Simulation summary

crystal, symmetry, case, theory, D(E) averaged from about 0.4 eV below to about 0.4 eV above EF [states/eV per atom]
ZrCu2Sn, P6_3/mmc, "neutral missing tin atom, 32 atoms/cell", HSE06 hybrid DFT, 0.231